DFT results

With HSE06 on r²SCAN geometries, we obtain for an O atom (bonded to 1 In and 2 Ga; 3.44 Å from the defect) at an O vacancy holding one H (charge +1; as H on metal; the missing O was bonded to 3 In and 1 Zn; nearest metals Zn at 1.8 Å, In at 2.2 Å, In at 2.3 Å, In at 2.5 Å and Zn at 3.0 Å) in InGaZnO$_4$ in the amorphous phase (remark: such values missed their lab check; a learned potential made the glass) a ¹⁷O quadrupolar coupling constant C_Q of 4.63 MHz.